{"compound": "Ge-monolayer-covered Si(001)-(2×1), H-terminated except at the reaction site", "system": "reaction SiH2* → Si* + H2(g) (elimination from an adsorbed fragment; the group's H leaves with one of its own H atoms) bridging neighbouring atoms of two dimers in one row (Ge and Ge), surface supercell of 2.36 nm²", "method": "ωB97M-V//r2SCAN+rVV10", "remark": "not checked against measurements", "Ea [eV]": 2.13, "reverse activation energy from the adsorbed products [eV]": 0.75}
{"compound": "gas-phase reaction RuCp(allyl)(CO) + H2 → RuCpH(CO) + propene", "method": "PBE0-D3(BJ)", "remark": "not checked against measurements", "reaction enthalpy at 298 K [kJ mol⁻¹]": 130.1, "ΔS of reaction at T = 298 K and p = 1 bar [J/(mol K)]": 86}
{"compound": "a Si vacancy near the interface of SiO2 on Si(001) (model 3)", "system": "3.3 Å into the Si from interface 2, at a site bonded to 4 Si", "method": "HSE06 hybrid DFT", "remark": "one site in one model; the defect moves or rebonds away from this site", "net spin magnetic moment in charge state +2 [μB]": 0.00, "d_min(Si–Si) across the vacancy, q = +2 [Å]": 2.34}
{"compound": "bare Ir(111) surface", "system": "I atom (bonded to Hf, and to Ir of the surface; one of 3 alike) of intact adsorbed HfI4, adsorbed at a surface density of 0.98 × 10¹⁴ per cm²", "method": "r2SCAN ΔSCF on r2SCAN+rVV10 geometries", "remark": "not checked against measurements; partly dissociated, with a bond stretched by over 18%; at best metastable, as a reacted form is lower", "BE(I 3d5/2) + Φ(adsorbate-free surface) − BE(I 3d5/2, I bonded to Hf in HfI4 gas) [eV]": -1.17, "I 3d5/2 BE shift, initial-state part (adsorbate-free surface WF added, reference: I bonded to Hf in gas-phase HfI4) [eV]": 1.19, "final-state effect on the I 3d5/2 core-electron binding energy shift from I bonded to Hf in gaseous HfI4, with energy scales aligned by adding the adsorbate-free surface's work function [eV]": -2.36}